Task: estimate the HSE result for CuAg3Cd2I8 in C2.
Answer: theoretical density 5.026 g/cm^3, mean nearest-neighbour distance 2.768 Å, a-axis lattice constant 9.185 Å, cell length b 12.74 Å, length of lattice vector c 9.189 Å and conventional unit-cell parameter β 90.04 °

Task: estimate the r²SCAN result for MnPtCo2Ni4B8 in Cm.
Answer: theoretical density 8.724 g/cm^3, mean nearest-neighbour distance 1.939 Å, a-axis lattice constant 7.901 Å, cell length b 6.025 Å, length of lattice vector c 6.776 Å and conventional unit-cell parameter β 125.6 °